Simulation summary

## AlGa3P2Sb2 [No. 160], under uniaxial strain of -1.2% in the [11-20] direction
r2SCAN+rVV10 results
volume per atom: 24.2 Å^3/atom

## BiGaGe2Se5 [No. 8]
r²SCAN results
lowest zone-center optical phonon frequency (negative if imaginary): -134.8 cm-1

## Mg2SeTe [No. 122], ε_biax = +1.2% in the (001) plane
r²SCAN results
strain energy: 1.088 meV atom⁻¹
mean in-plane normal stress in the tension-positive convention: 0.480 GPa

## HgPb4Se2Te3 [No. 160]
PBEsol results
calculated minimum direct band gap: 0.582 eV